Computed values

When ordered MgSiAs0.5P1.5 in C2, #5 is calculated with HSE06, the calculated smallest direct gap is 1.93 eV, the calculated band gap with SOC is 1.91 eV, the density ρ is 2.64 g/cm^3 and the formation energy ΔE_cp relative to the most competing phases is 3 meV per atom.

When GaTe (C2/m) is measured, the band gap is 1.66 eV (298 K) and the band gap is 1.8 eV (layered, 0 K). We ran HSE06 on monoclinic GaTe in C2/m, #12 and found that its calculated smallest direct gap is 1.70 eV and its calculated band gap with SOC is 1.62 eV.

When AgGaO2 (β, Pna21) is measured, the band gap is 2.1 eV. We ran HSE06 on delafossite AgGaO2 in R-3m, #166 and found that its calculated smallest direct gap is 3.45 eV, its density ρ is 7.23 g/cm^3 and its formation energy ΔE_cp relative to the most competing phases is -36 meV per atom.

When CaSc2Se4 in Fd-3m, #227 is calculated with HSE06, the calculated smallest direct gap is 2.61 eV.

When ZrSi2O6 in C2/c, #15 is calculated with HSE06, the calculated smallest direct gap is 6.88 eV and the calculated band gap with SOC is 6.79 eV.

We ran HSE06 on WTeO6 in P21/c, #14 and found that its calculated smallest direct gap is 3.45 eV and its calculated band gap with SOC is 3.42 eV.

When MgBe2N2 in P-3m1 is calculated with r2SCAN, the calculated smallest direct gap is 5.83 eV.

In the lab, LiLuF4 (I41/a) shows a band gap of 10.4 eV (scheelite, single crystal) and a band gap of 11.0 eV (scheelite). When LiLuF4 in I41/a is calculated with HSE06, the calculated smallest direct gap is 10.12 eV and the calculated band gap with SOC is 10.02 eV.